Calculated properties

Within r²SCAN, the Y-Ni-Cu compound Y3Ni2Cu9 in Immm, orthorhombic is found to have an adsorption energy of Cl less that of OH by r2SCAN of -0.623 eV.